First-principles data

NiCoSi<sub>4</sub> (P4/mmm), Al-on-Si substitution, (001)-oriented, in-plane biaxial strain of -1%, 1 of 16 sites doped
functional: PBEsol
density of states N(E) averaged over approximately E<sub>F</sub> ± 0.4 eV: 0.216 states/eV per atom

SnGe<sub>3</sub> (P-4m2), neutral vacancy on the Sn sublattice, supercell size: 32 atoms, chemical potential limit: Sn-rich
functional: PET-OMat-S (machine-learned potential)
E<sub>f</sub>: 2.03 eV